Simulation summary

PBE run on Co3Pd2 (I4/mmm), (110) surface, 3.7 Å film finished: mean density of states in a window of roughly ±0.2 eV centred on E_F = 1.235 states/eV per atom, DOS spin polarization near E_F = -78.68 %, highest spin moment of any atom = 2.044 Bohr magnetons
PW91 run on ordered W0.5Mo0.5Si2 (P4/mmm, #123) finished: mean density of states in a window of roughly ±0.2 eV centred on E_F = 0.086 states/eV per atom
PBEsol run on TaNb2CN2 (Imm2, #44) finished: mean density of states in a window of roughly ±0.2 eV centred on E_F = 0.325 states/eV per atom
LDA run on ordered ZrSSe0.5Te0.5 (Pm, #6), 2D sheet, 1-layer slab (remark: doubtful) finished: mean density of states in a window of roughly ±0.2 eV centred on E_F = 0.140 states/eV per atom
r2SCAN run on ordered Cs0.5Rb0.5, thin (010)-oriented layer, ~13 Å thick, indexed on the ordered crystal's axes finished: mean density of states in a window of roughly ±0.2 eV centred on E_F = 0.993 states/eV per atom
r2SCAN run on Pd (Fm-3m, #225) finished: mean density of states in a window of roughly ±0.2 eV centred on E_F = 2.113 states/eV per atom, average Fermi velocity = 2.809 10⁵ m/s
PBE run on L10 MgIn, (110) facet, film thickness 6.9 Å finished: mean density of states in a window of roughly ±0.2 eV centred on E_F = 0.604 states/eV per atom
PBE run on MoOs (P-6m2, #187), (11-20) facet, film thickness 5.5 Å finished: mean density of states in a window of roughly ±0.2 eV centred on E_F = 0.919 states/eV per atom
LDA (VWN) run on TaMoSe4 (Cm, #8), 2D sheet, 1-layer slab finished: mean density of states in a window of roughly ±0.2 eV centred on E_F = 0.627 states/eV per atom
r2SCAN+D3(BJ) run on 1T-TiSe2, 2D sheet, 1-layer slab finished: mean density of states in a window of roughly ±0.2 eV centred on E_F = 0.267 states/eV per atom
PBEsol run on AuCuFe2Bi2 (P-4m2, #115) finished: mean density of states in a window of roughly ±0.2 eV centred on E_F = 0.955 states/eV per atom, DOS spin polarization near E_F = -56.45 %, highest spin moment of any atom = 2.648 Bohr magnetons
LDA run on PtCu2 (I4/mmm, #139) finished: mean density of states in a window of roughly ±0.2 eV centred on E_F = 0.368 states/eV per atom, average Fermi velocity = 7.990 10⁵ m/s